Calculated properties

With r2SCAN+rVV10 with dielectric-dependent hybrid r2SCAN band edges, we obtain for InGaAs2(100) [P-4m2] [zincblende (110)]/CdSnAs2(110) [I-42d] (remark: not checked against measurements) a valence offset (film less substrate) of -0.02 eV and a conduction offset (film less substrate) of 0.38 eV.

Calculations on GaSb(110) [F-43m]/MgS(100) [Fm-3m] with r2SCAN+rVV10 with HSE06 band edges yield a valence offset (film less substrate) of 1.31 eV and a conduction offset (film less substrate) of -1.91 eV.

With HSE06, we obtain for I-42d CdSnP2(110) on F-43m AlAs(110) (remark: not checked against measurements) a valence offset (film less substrate) of 0.20 eV and a conduction offset (film less substrate) of -0.58 eV.

With r2SCAN+rVV10 with HSE06 band edges, we obtain for MoO3(100) [Pnma]/Ac2O3(0001) [P-3m1] a valence offset (film less substrate) of -2.96 eV and a conduction offset (film less substrate) of -4.64 eV.